First-principles data

Q: What does r2SCAN on r2SCAN+rVV10 geometries give for a surface Co atom (bonded to H and 9 Co; level with the adsorbate-free surface's top heavy atom; one of 2 alike) beside reacted PH3 (split into PH2 (on Co) and H (on Co)) on adsorbate-free Co(0001) (areal coverage of 1.19 per square nanometer) (remark: other products may be lower)?
A: The Bader atomic charge q(Co) in the electronic ground state is 0.07 e, the atoms-in-molecules (AIM) charge on Co with the core vacancy present and its charge counted is -0.06 e, the ground-state spin moment on the cobalt atom is 1.83 μB and the local spin moment m_s(Co) with the core hole present is 0.48 μB.